| Formula | Case | Theory | Remark | Removal energy of the most easily removed site found, with surface species providing any ligands [eV] |
|---|---|---|---|---|
| H-terminated Si(111) (one H per top Si atom) with 5.2 HCl per nm² adsorbed | removal of one surface atom as SiCl3(g), 1.15 nm² supercell | r2SCAN+rVV10 | not checked against measurements; a rebuilt layer, which a real surface needn't reach; an upper bound | 3.33 |
| rearranged, initially bare monoclinic HfO2(001) surface at an adsorbed HCl coverage of 2.8 nm⁻² | removal of one surface atom as H2O(g), 1.05 nm² supercell | HSE06//r2SCAN+rVV10 | not checked against measurements; an upper bound | 1.65 |
| F-adsorbed Al(110) (θ = 17.8 F/nm², initially adsorbate-free surface) | removal of one surface atom as Al(g), 0.90 nm² supercell | RPBE//r2SCAN+rVV10 | not checked against measurements; a rebuilt layer, which a real surface needn't reach; an upper bound | 3.45 |
| Cl-adsorbed Cu(100) (θ = 11.8 Cl/nm², initially adsorbate-free surface) | removal of one surface atom as CuCl2(g), 1.01 nm² supercell | RPBE//r2SCAN+rVV10 | not checked against measurements; a rebuilt layer, which a real surface needn't reach; an upper bound | 1.35 |